Computed values

[r²SCAN+rVV10] (2×1) Si(001) with H termination everywhere else, band of the rock of BH2 bonded to Ge and Si (one mode per cell) at the reacting site after the step BH3(g) → BH2* + H* (at the two atoms of one dimer (bare Si and bare Ge)), cell covering 2.4 square nanometres (remark: not checked against measurements; this method's intensities are noisy on Si and Ge, and weak ones by twofold or more; the product may have lower forms): out-of-plane IR intensity per cell = 0.1 km/mol
[r²SCAN+rVV10] hydroxylated (101) face of α-cristobalite SiO2 with 4.9 OH nm⁻² present as single silanols, band of the bend of OH bonded to Si (mixed with the Si-O stretch of OH bonded to Si; motion of the slab's own bonds; 4 modes per cell) at the reacting site before the step O-H* + SiMe2(NMe2)2 → O-SiMe(NMe2)2* + CH4, cell covering 1.6 square nanometres (remark: not checked against measurements): out-of-plane IR intensity per cell = 130 km/mol